Calculated properties

LAK on r²SCAN geometries predicts that an O atom (bonded to 2 In and 1 Ga at 1.87 to 2.13 Å) in a-InGaZnO4 at a low density of 5.24 g/cm³ (undefected host, quenched structure no. 2) (remark: such values missed their lab check; a learned potential made the glass) has a ¹⁷O QCC (C_Q) of 4.91 MHz.
LC-ωPBE-D3(BJ)/SMD//B3LYP-D4 gives the aqueous cleavage of the In-O bond of [In(OH)3-OSi(OH)3]⁻ (a cluster model of a silicate of In) by F⁻ (3 additional explicit waters, etchant concentration 1 mol/L, via initial coordination of the entering group to the metal) (remark: this method missed its lab check; the change with temperature is unreliable; continuum solvation is poor at so high a charge; the metal has fewer neighbors than in many solids, so may react far more easily than its film; the metal may hold too few waters; ωB97M-V's barriers on metals are below measured ones; forms with a further bridge, which can be much lower, were left out) a log10(k_Eyring/s⁻¹) per bond at 80 °C with 1 mol/L etchant of 3.6.
HSE06-D3(BJ)//r²SCAN+rVV10 gives the reaction SiHCl3(g) → SiCl3* + H* (dissociative adsorption) at the two atoms of the upper terrace's last dimer (bare Si and bare Si) on clean stepped Si(001)-2×1 with rebonded SB steps (4.73 nm² simulation cell) (remark: not checked against measurements; the steps were kept buckled, though a level form with spins is lower in some methods) a reactant adsorption energy (negative if bound) of -0.62 eV and an energy change on going from the separated reactants to the product of -2.53 eV.
transition-state theory with Eckart tunneling on PBE0-D3(BJ)//ωB97X-D3(BJ) predicts that the gas-phase reaction Mo(MeCp)(CO)2(NO) + Si(NH2)4 → Mo(NH2)(CO)2(NO) + Si(NH2)3(cyclo[C(CH3)CHCHCHCH]) (second reactant: a molecular model of an amino group; surface modeled: silicon nitride) (remark: not checked against measurements; in ωB97M-V at 300 °C it's limited by the products' separation, so only an upper bound; another of the model's groups binds in the highest saddle, which may lie too low) has a base-10 logarithm of the limiting high-pressure rate constant k∞ in cm³ molecule⁻¹ s⁻¹ at 100 °C of -44.2, a base-10 logarithm of the limiting high-pressure rate constant k∞ in cm³ molecule⁻¹ s⁻¹ at 200 °C of -36.3, a base-10 logarithm of the limiting high-pressure rate constant k∞ in cm³ molecule⁻¹ s⁻¹ at 300 °C of -31.5 and a base-10 logarithm of the limiting high-pressure rate constant k∞ in cm³ molecule⁻¹ s⁻¹ at 400 °C of -29.1.
PBEsol on r²SCAN+rVV10 geometries predicts that a Pca2_1 Hf0.5Zr0.5O2 (100) slab in vacuum (4 cation layers) ([001] polar axis, layer-by-layer Hf/Zr ordering, in-plane lattice vectors relaxed, as-cut reference areas, adsorbate-free, faces assigned by as-cut polarity) (remark: not checked against measurements) has an energy of the uncleaved crystal above the bulk monoclinic phase (space group P21/c) of 55.2 meV per cation.
rev-vdW-DF2 predicts that cyclo[C(CC)CCC(CH)CHCH](ads) + O(ads) → cyclo[C(C)CCC(CC)CHCH](ads) + OH(ads) on Ru(10-15) (remark: this method missed its lab check) has a transition-state energy relative to the separately adsorbed reactants of 1.77 eV.
RPBE on rescaled PBEsol geometries predicts that CoAl in Pm-3m (remark: not checked against measurements) has a bulk ballistic conductance per unit area along [010] at 300 K of 0.467 ×10¹⁵ S/m².
ωB97X-D3(BJ) gives gaseous SiHBrI2⁻ (doublet, anion of: bromodiiodosilane) an integrated spin density on the Br atom (Hirshfeld partitioning) of 0.06 and a Hirshfeld spin on each I of 0.24.
r²SCAN on HSE06 geometries predicts that interstitial Ni in monoclinic HfO2 in P21/c (charge -1, spin 1/2, about C1 symmetry, nucleus: Hf with 7 O at 2.10 to 2.26 Å and 1 Ni at 2.71 Å, 2.71 Å from the atom with the most spin) (remark: hardly checked against measurements for such a metal; this charge is never the stable one; the orbital term is left out, and may be large; the isotropic part lacks core polarization) has an A_iso(¹⁷⁷Hf) of -8.11 MHz and a dipolar ¹⁷⁷Hf hyperfine coupling constant T (A∥ = a_iso + 2T) of 1.17 MHz.
PBEsol on rescaled r²SCAN geometries predicts that a self-supporting film (orientation (112), thickness 0.44 nm) of niobium phosphide in #109 ([11-1] transport at 300 K, 4 atomic planes, top and bottom surfaces differ, upper one terminated by Nb) (remark: not checked against measurements; very sensitive to the Fermi level) has a ballistic electrical conductance per unit transverse length of 0.364 G₀/nm, a ballistic conductance normalised to cross-sectional area of 0.0650 ×10¹⁵ S/m², a specific ballistic conductance (G/A) divided by its bulk value of 1.69 and a conductivity normalised by its bulk value at the same constant τ of 1.11.
HSE06 predicts that a substitutional Cu impurity at the Si site (Cu_Si) in alpha-quartz silicon dioxide in #154 (charge +1, spin 2, about C2 symmetry, nucleus: O with 2 Si at 1.61 to 1.62 Å, 4.01 Å from the atom with the most spin, mean of 2 alike) (remark: a lower, rearranged state exists) has an isotropic hyperfine parameter a for ¹⁷O of -0.12 MHz, an electron–nuclear dipolar coupling constant T for ¹⁷O (A∥ = A_iso + 2T) of -1.55 MHz, an eQV_zz/h at the ¹⁷O nucleus of -5.18 MHz, an asymmetry of the EFG tensor of 0.40, a Voronoi spin population of the atom of 0.032 electrons and a p contribution to the site's PAW-sphere spin magnetisation of 0.029 electrons.
PBE0-D3(BJ)//ωB97X-D3(BJ) gives the gas-phase electron-impact dissociative ionization e + Sn(NH2)2 → Sn(NH2)⁺ + NH2 + 2e (remark: not checked against measurements) a thermochemical onset at 0 K of 9.75 eV.
harmonic transition-state theory on rev-vdW-DF2 gives formation of cyclo[CCCHCHCH]* and H* from cyclo[CCHCHCHCH]* on the NiSi(111) facet with Ni/Si termination (remark: this method missed its lab check on barriers) a log10 of the rate constant of the forward reaction in s⁻¹ at 200 °C of 5.7, a log10 of the rate constant of the forward reaction in s⁻¹ at 300 °C of 7.0, a log10 of the rate constant of the forward reaction in s⁻¹ at 400 °C of 7.9 and a log10 of the backward rate constant in site⁻¹ s⁻¹ at 300 °C and unit coverages of 1.3.
rev-vdW-DF2 predicts that the splitting of adsorbed CH3 into adsorbed CH2 and one hydrogen adatom on the silicon-terminated (210) face of TiSi (axis lengths b < c < a) (remark: this method missed its lab check) has an Ea from the adsorbed reactant of 0.87 eV.
RPBE at r²SCAN's lattice predicts that H at an interstitial site (H_i) in zinc-blende cadmium telluride (orthorhombic C_2v center, charge q = -1) has a mean bond length d_H–Cd from the defect H to its 2 nearest Cd atoms (64-atom host supercell, 1×1×1 k-mesh) of 1.965 Å.
HSE06 on r²SCAN geometries predicts that the recoil ejection of O from the surface of fluorinated α-Al2O3(0001), with 15.3 bridging F per nm² (outward normal impulse on the oxygen atom, bound to the surface via 4 aluminum neighbors and recessed 2.07 Å from the highest atom, 1.37 nm² simulation cell at 0 K) (remark: not checked against measurements) has an energy to remove a neutral O atom to infinity without relaxation of 9.94 eV.
optB88-vdW//rev-vdW-DF2 predicts that atomic Br adsorbed on Si-terminated hexagonal MoSi2(10-11) (remark: the same calculation in rev-vdW-DF2 missed its lab check on binding energies; the surface itself rearranges) has a ΔG of adsorption at 200 °C and a pressure of 10 Pa, harmonic adsorbate model of -2.10 eV, a ΔG of adsorption at 300 °C and a pressure of 10 Pa, harmonic adsorbate model of -1.89 eV and a ΔG of adsorption at 400 °C and a pressure of 10 Pa, harmonic adsorbate model of -1.69 eV.
B3LYP-D4/C-PCM gives the first intermediate in the aqueous cleavage of the Si-N bond of Si(NH2)2(OH)-NHSiH3 (a cluster model of silicon nitride) by acetic acid (3 further explicit waters, etchant at 1 mol/L, associative path; at this point: adduct) a length of the Si–N bond to the leaving group of 1.730 Å.
ωB97X-D3(BJ) predicts that gaseous Ir(O2CH)⁻ (doublet, rearranged, anion of: (formato)iridium) (remark: a ground state's spin is unsure) has a Hirshfeld charge q(Ir) of -0.46 e and an integrated spin density on the Ir atom (Hirshfeld partitioning) of 1.00.
r²SCAN+rVV10 gives w-AlN:Yb with Yb at 16.7% of cation sites (zero external stress, random alloy modelled by one Al40Yb8N48 SQS) (remark: this method missed its lab check) a thickness-mode electromechanical coupling coefficient kt² of 11.1 %.
PBE0-D3(BJ)/SMD//B3LYP-D4 with no outer waters predicts that [Ge(OH)6]²⁻ + C2H4O2 ⇌ [Ge(C2H3O2)(OH)5]²⁻ + H2O in water (ligand, in any protonation state: acetate) (remark: not checked against measurements, and ωB97M-V/SMD's mean absolute error on binding constants is 8.1 log units) has a log K at 25 °C of 7.0.
LAK on r²SCAN geometries predicts that InAs (F-43m) with Bi on 1.56% of the As sites (2.8×10²⁰ cm⁻³) (periodic array of neutral dopants, at the undoped r2SCAN+rVV10 lattice, no spin-orbit coupling) (remark: not checked against measurements) has a doping-induced valence band edge shift (aligned at the host cores) of 0.049 eV, an unfolded weight at the valence band edge Ev of 93 %, an atom-projected weight of Bi at the valence band edge EV of 5.5 %, an EC(doped) − EC(undoped) with the host cores aligned of 0.008 eV, a conduction-band-edge spectral weight after doping of 99 % and a Bi-projected weight of the conduction-band edge of 0.6 %.
r²SCAN+SOC predicts that MoNi4 in I4/m (r2SCAN structure) has an average Fermi velocity of 2.32 ×10⁵ m/s.
DD-RSH-CAM predicts that Ge on Mg's site in rutile MgF2 in P42/mnm (remark: the host's gap may be too wide) has a (2+/0) CTL above the VBM of 8.25 eV, a (2+/0) CTL below the CBM of 5.95 eV, a (0/−) CTL above the VBM of 11.90 eV, a (0/−) CTL below the CBM of 2.30 eV, a (−/2−) CTL above the VBM of 13.02 eV and a (−/2−) CTL below the CBM of 1.18 eV.